Formula & Symmetry & System & Method & Remark & Result \\
\hline
Be$_{2}$Li$_{2}$SiTe$_{5}$ & Imm2 & - & DFT-HSE06 & - & calculated bandgap 1.07 eV \\
BaSrSnO4 & I4mm & carriers: electrons & a calculation of masses (PBEsol's bands fitted to HSE06's, without spin-orbit coupling) & - & HSE06 electron effective mass along the lightest direction 0.36 m₀; maximum eigenvalue of the electron effective mass tensor at the HSE06 level 0.40 m₀; conduction-band DOS effective mass from HSE06 0.36 m₀; assured conduction-band density of states effective mass at the HSE06 level 0.36 m₀; HSE06 conduction-band complexity factor 1.0; assured HSE06 conduction-band complexity factor 1.0 \\
CuKTe & P6$_{3}$/mmc & - & DFT-HSE06 & - & calculated bandgap 1.65 eV \\
CuGaCl4 & P-42c & - & DFT-HSE06 & - & calculated smallest direct gap 3.86 eV \\
RhBa$_{2}$SbO$_{6}$ & Fm-3m & element: Sb & r2SCAN, harmonic & - & r2SCAN-calculated lowest optical vibrational frequency at Γ (minus sign for imaginary modes) -104 1/cm; largest vibrational wavenumber at the Brillouin-zone centre (r2SCAN, LO shift omitted) 727 1/cm; ω$_{min}$ at cell-doubling q-points (r2SCAN, negative if imaginary) -30 1/cm; largest imaginary phonon frequency (r2SCAN, given as negative, 0 if none) -104 1/cm; phonon cutoff frequency from r2SCAN 734 1/cm \\
HgLi$_{2}$SCl$_{2}$ & Cmc2$_{1}$ & - & r2SCAN+rVV10 & - & calculated bandgap 3.89 eV \\
SnSe$_{2}$ & R-3m & temperature: 300, bands: hse06, carriers: electrons, doping: 19 & phonons at Γ and the response to a field (r2SCAN+rVV10) & - & ε$_{static}$ as supplied to AMSET 15.1; effective PO phonon energy ħω_PO 27 meV \\
Pb$_{3}$CaBr$_{8}$ & Pm-3m & - & r2SCAN+rVV10 & - & magnetic moment 0.00 Bohr magnetons per atom \\
BiRuTe & P21/c & - & DFT-r2SCAN & without LO-TO splitting & highest optical phonon frequency at Γ 244 1/cm \\
PdCs$_{2}$P$_{2}$ & Cmcm & - & r2SCAN+rVV10 & - & lowest zone-centre optical mode frequency 44 1/cm; wavenumber of the highest vibrational mode at the Brillouin zone center with TO–LO splitting 504 1/cm \\
GeSbTe$_{2}$ & R-3m & - & DFT-r2SCAN & - & volume 28.6 Å^3/atom \\
K$_{2}$ClF$_{6}$H & P2$_{1}$/c & - & DFT-HSE06 & - & formation energy from the elements -1.78 eV per atom \\